- YCoC2 in Amm2, r2SCAN structure, axes a < b < c: HSE06 + Boltzmann transport with a constant mean free path (remark: the same calculation in r2SCAN missed its lab check; the mean Hall coefficient's sign depends on the scattering that is assumed) ordinary low-field Hall coefficient RH for B ∥ a at 295 K (negative for electrons) 11.4 ×10⁻¹⁰ m³/C, 295 K ordinary Hall coeff. (low field, B along b, − for electrons, + for holes) -1.65 ×10⁻¹⁰ m³/C, low-field ordinary Hall coefficient RH at 295 K for B ∥ c -19.6 ×10⁻¹⁰ m³/C, direction-averaged ordinary low-field Hall coefficient RH at 295 K (negative for electrons) -3.29 ×10⁻¹⁰ m³/C
- free pair of neutral selenium atoms, lowest electronic state found, relative to the separate atoms: scalar-relativistic r2SCAN (remark: not checked against measurements) interaction potential at an internuclear distance of 0.25 Å 11679.9 eV, interaction potential at an internuclear distance of 0.3 Å 7526.4 eV, interaction potential at an internuclear distance of 0.35 Å 5026.3 eV, interaction potential at an internuclear distance of 0.4 Å 3515.0 eV, interaction potential at an internuclear distance of 0.45 Å 2508.2 eV, interaction potential at an internuclear distance of 0.5 Å 1831.5 eV
- zinc- and zirconium-codoped wurtzite AlN, with 16.7% and 16.7% of cation sites occupied, respectively, (0001) film at -1% biaxial strain, one quasi-random Al32Zn8Zr8N48 cell: r2SCAN (remark: the same calculation in r2SCAN+rVV10 missed its lab check) ε∞ perpendicular to c 5.21, optical dielectric constant along the c-axis 5.40
- zinc monoxide in P63mc, Hg replacing Zn at the I1 fault, (0001) plane,, charge 0: HSE06 on r2SCAN geometries (remark: not checked against measurements) E_seg at the site nearest the fault plane, negative for binding -0.043 eV
- Mo3Al in Pm-3n, Ni on Al's site: PBEsol + defect scattering theory (remark: not checked against measurements) specific residual resistivity (dilute limit) 14.6 μΩ cm per at.%
- t-ZrO2 (110) slab in vacuum (P42/nmc, 2 cation layers), indexed on a 3.6 × 3.6 × 5.2 Å cell, with 2 × (O replaced by 2 F) on each face per 26 Å² cell: r2SCAN+rVV10 (remark: not checked against measurements; the film left that phase as it relaxed, and what it became depends on the search) mean cation q_Bader (cation layer 1 from the surface, two-face average) 2.79 e
- the reaction 6 Zn(C2H5)2(g) + 2 MoOF4(g) → Mo(s) + MoO2F2(g) + 6 Zn(C2H5)F(g) + 3 C2H4(g) + 3 C2H6(g): rev-vdW-DF2 (remark: this method missed its lab check, putting depositions too far uphill) reaction energy from total electronic energies -0.60 eV, reaction free energy at 200 °C with each gas at 1 bar -4.14 eV, reaction free energy at 300 °C with each gas at 1 bar -4.83 eV, reaction free energy at 400 °C with each gas at 1 bar -5.51 eV
- the reaction Cu(hfac)* + H* → Cu* + Hhfac* on Al-terminated θ-CuAl2(001), Hhfac: hexafluoroacetylacetone (enol), hfac: hexafluoroacetylacetonate: RPBE//rev-vdW-DF2 (remark: this method puts whole depositions too far uphill; the surface itself rearranges) ΔE_rxn (species adsorbed separately) 0.39 eV
- alpha-gallium sesquioxide, boron substituting for gallium (B_Ga), neutral, B relaxed off the site: r2SCAN interatomic distance from B to each of its 3 nearest O among the neighbours of B and of its original site 1.41 Å, k_stretch(B–O) for the 3 nearest O neighbouring B or its starting site 16.6 eV/Å², length of the 4th to 6th shortest B···O contacts among O atoms neighboring B or its site before relaxation 2.86 Å, k_stretch(B–O) for the 4th–6th closest O to B among those adjacent to it or to its initial site -1.0 eV/Å²
- the reaction Al(EtCp)Cl2* → Al(EtCp)Cl* + Cl* on Al-terminated RuAl(100): rev-vdW-DF2 (remark: the saddle has no imaginary mode on a rigid slab) breaking Al-Cl bond distance at the TS 3.36 Å, net adsorbate charge at the transition state from Bader analysis -0.66 e, ZPE correction to the forward barrier 0.05 eV
- amorphous In-Ga oxide (In:Ga = 2:1), Ga atom (bonded to 4 O; 3.94 Å from the defect) at an O vacancy holding two H (charge +2; as one H on metal and a hydroxyl; the missing O was bonded to 3 In and 1 Ga; nearest metals In at 2.1 Å, Ga at 2.1 Å, In at 2.4 Å, In at 2.6 Å and In at 3.3 Å): LAK on r2SCAN geometries (remark: such values missed their lab check; a learned potential made the glass) C_Q(⁷¹Ga) 16.5 MHz
- gas-phase dissociative electron attachment e⁻ + SiF2(OSiMe3) → SiF(OSiMe3)⁻ + F: r2SCAN-D4//ωB97X-D3(BJ) (remark: not checked against measurements) 0 K thermochemical limit for the reaction 4.57 eV
- gas-phase dissociative electron attachment e⁻ + Ir(EtCp) → Ir⁻ + EtCp: ωB97M-V//ωB97X-D3(BJ) (remark: not checked against measurements) 0 K thermochemical limit for the reaction 1.51 eV
- F_O in amorphous In-Ga-Zn-O (In:Ga:Zn = 1:2:1), at an O site originally bonded to Ga at 1.84 Å, Zn at 1.92 Å, In at 2.10 Å: HISS (remark: a learned potential made the glass; not checked against measurements; one site in one model) (-1/+1) defect level below the bottom of the conduction band -0.21 eV
- one potassium atom on an unsupported 1H-phase MoS2 monolayer with one sulfur vacancy on the upper side: HSE06+rVV10 on r2SCAN+rVV10 geometries (remark: not checked against measurements) crossing barrier from the upper face to the lower face, with the landed adatom as initial state 9.68 eV, penetration barrier from below, relative to the landing site 9.37 eV
- Li⁺ + I + 2e⁻ channel of gas-phase LiI electron ionization: r2SCAN-D4//ωB97X-D3(BJ) (remark: not checked against measurements) 0 K thermochemical limit for the reaction 8.86 eV
- gas-phase dissociation SiEt(NMe2)3⁺ → Si(NMe2)3⁺ + C2H5: ωB97M-V//ωB97X-D3(BJ) (remark: not checked against measurements) ΔE_diss(0 K) 1.37 eV
- gas-phase abstraction Ru(EtCp)2 + H → Ru(cyclo[C(CHCH3)CHCHCHCH])(EtCp) + H2: ωB97X-D3(BJ) R_C–H (reacting bond in reactant 1) 1.10 Å, Mayer bond order of the reacting C-H bond in the first reactant 0.94, atomic charge of Ru in the first reactant from Hirshfeld population analysis 0.30 e, Hirshfeld charge q(C) at the first reactant's reaction site -0.07 e
- β-Si3N4(0001) with Cl and NH coverages of 6.0 and 6.0 nm⁻², etch step (*N)2(*NH)SiCl + HCl(g) → (*N)2SiCl2···*NH2 (HCl adding across the Si-N back bond (to *NH)), 1.50 nm² cell: HSE06-D3(BJ)//r2SCAN+rVV10 with a ωB97M-V cluster correction (remark: r2SCAN+rVV10 missed its lab check on barriers) activation energy from the adsorbed state 2.04 eV, TS energy relative to isolated reactants 1.88 eV, reverse activation energy 0.08 eV, largest energy rise from any state to a later one on the reaction profile (overall barrier) 2.04 eV
- La-doped rocksalt Al0.67Sc0.33N with 2.08% of the cation sites substituted, stress-free, one quasi-random Al31Sc16LaN48 cell: HSE06 on r2SCAN+rVV10 geometries (remark: this method missed its lab check) computed bandgap energy (counting any defect levels) 2.31 eV
- a-In-Ga-O (cation ratio In:Ga = 3:1), In atom (neighbours O at 2.10, 2.15, 2.16, 2.19, 2.36 and 2.36 Å; nearest metal In at 3.12 Å; 4.72 Å from the defect) at an O vacancy holding one H (charge 0; as H on metal; the missing O was bonded to 4 In; nearest metals In at 1.9 Å, In at 2.0 Å, In at 2.4 Å, In at 3.8 Å and In at 3.8 Å): HSE06 on r2SCAN geometries (remark: not checked against measurements; a learned potential made the glass; it may ionize in a larger cell; this method's Ga and In couplings were 30 to 70% too small in two measured radicals; the isotropic part lacks core polarization; this form is never the stable one in HSE06) isotropic hyperfine parameter a for In-115 144 MHz, ¹¹⁵In hyperfine coupling tensor principal component (smallest in magnitude) 141 MHz, principal ¹¹⁵In hyperfine coupling constant of intermediate magnitude 141 MHz, largest-magnitude eigenvalue of the In-115 hyperfine matrix 148 MHz
- gas-phase dissociative electron attachment e⁻ + Fe(chd)(CO)2 → Fe(chd)(CO)⁻ + CO, chd: 1,3-cyclohexadiene: B2GP-PLYP-D3(BJ)//ωB97X-D3(BJ) (remark: not checked against measurements; the double hybrid and the other functionals disagree; a ground state's spin is unsure; spin-contaminated) 0 K thermochemical limit for the reaction 1.64 eV
- bare Ir(111), surface Ir atom (bonded to 9 Ir, and to N of the adsorbate; 0.1 Å above the adsorbate-free surface's top heavy atom) beside intact adsorbed HNMe2, coverage 0.98 per nm²: RPBE ΔSCF on r2SCAN+rVV10 geometries (remark: its lab check passed, but had no case like this) Ir 4f7/2 XPS peak position on a Fermi-referenced binding-energy scale calibrated with one measured line 60.68 eV, ΔBE(Ir 4f7/2) vs. the substrate peak -0.13 eV
- t-HfO2 (112) slab in vacuum (P42/nmc, 8 cation layers), indexed on a 3.6 × 3.6 × 5.2 Å cell, with 1 NH3 taken up on each face per 36 Å² cell: one-shot HSE06 on r2SCAN+rVV10 orbitals and geometries (remark: not checked against measurements; it may have no barrier to the lower form; only metastable) γ_surf (mean of both faces, relative to the crystal and free NH3 at 0 K) 0.89 J m⁻², total energy referenced to the bulk monoclinic (P21/c) crystal and isolated NH3 molecules at T = 0 K 407.0 meV per cation, adsorption energy per NH3 relative to the bare film (negative if favorable) -1.831 eV
- perovskite SrTiO3 with 1 Sr replaced by Mg in a supercell of 4 formula units, stress-free, space group Pm: r2SCAN+rVV10 (remark: not checked against measurements) maximum oxygen offset with respect to its site in the ideal structure 0.51 Å
- Ge-O bond breaking by HCl(aq) in GeO2 modeled as a Ge(OH)F2-OGe(OH)3 cluster, 3 further explicit waters, etchant at 1 mol/L, its parts already together, associative path: LC-ωPBE-D3(BJ)/SMD//B3LYP-D4 (remark: this method missed its lab check) Gibbs energy of activation at 25 °C taken as the largest increase from the reactants or any preceding minimum 27.2 kJ/mol, log10 of the pseudo-first-order Eyring rate constant per bond in s⁻¹ at 25 °C and 1 mol/L preassociated etchant 8.0
- alpha-aluminum(III) oxide in R-3c, vanadium substituting for aluminum, charge -1, 3 unpaired electrons, no free-carrier scattering, 1e20 defects/cm³: r2SCAN + T-matrix and Boltzmann transport (remark: this method missed its lab check on dopants that give free carriers; the defect's scattering is probably a little low; leaves out scattering by the defect's spin or reorientation) mode-averaged phonon-defect scattering rate at 2 THz with only the interatomic force constants (IFCs) perturbed 0.17 ns⁻¹, mode-averaged phonon-defect scattering rate at 3 THz with only the interatomic force constants (IFCs) perturbed 0.91 ns⁻¹, mode-averaged phonon-defect scattering rate at 4 THz with only the interatomic force constants (IFCs) perturbed 3.0 ns⁻¹, mode-averaged phonon-defect scattering rate at 6 THz with only the interatomic force constants (IFCs) perturbed 19 ns⁻¹, mode-averaged phonon-defect scattering rate at 8 THz with only the interatomic force constants (IFCs) perturbed 45 ns⁻¹, mode-averaged phonon-defect scattering rate at 12 THz with only the interatomic force constants (IFCs) perturbed 93 ns⁻¹
- CH3CH adsorbed on Ru(10-15): RPBE//rev-vdW-DF2 (remark: the same calculation in rev-vdW-DF2 missed its lab check) formation energy referenced to gas-phase CH4 and H2 1.58 eV
- amorphous Al2O3 on amorphous InGa3Zn2O8, O atom (bonded to 3 Al at 1.75 to 1.96 Å; 2.3 Å from the defect's centre; 5.4 Å into the amorphous Al2O3 from the interface) at an O vacancy (charge +2; 5.2 Å into the amorphous Al2O3 from the interface) in a stack: r2SCAN ΔSCF on HSE06 geometries (remark: atoms' shifts narrowly missed their lab check; one small model of the interface) ΔBE (O 1s, same atom, with defect minus without) 0.94 eV
- amorphous In-Ga-Zn oxide (In:Ga:Zn = 2:1:2), O atom (bonded to 1 In and 3 Zn at 1.87 to 2.17 Å), defect-free, quenched sample 2: r2SCAN with semicore states (remark: such values missed their lab check; a learned potential made the glass) ¹⁷O quadrupolar coupling constant C_Q 1.76 MHz
- C54 TiSi2(001) homojunction with 11.9 F at./nm² at the interface, listed from the bottom up, close-packed rows parallel, with a the shortest axis and c the longest: r2SCAN (remark: this method missed its lab check; an idealized interface; the parted faces rebuild; a lower structure may exist) lowest work of separation over all cuts 0.56 J m⁻²
- Y:HfO2 (polar Pca2_1, 12.5% cation substitution, adjacent cation planes ⊥ a filled in sequence, compensating vacancies on 3.12% of O sites), stress-free, Hf28Y4O62 cell, uniform polarization reversal with the polar and spacer layers swapping roles: PBEsol (remark: the same calculation in r2SCAN+rVV10 missed its lab check; real films switch at far lower fields) forward-switching intrinsic Ec, from the steepest gradient of the energy–polarization path 9.1 MV/cm, intrinsic Ec from the steepest slope of the path (backward) 7.7 MV/cm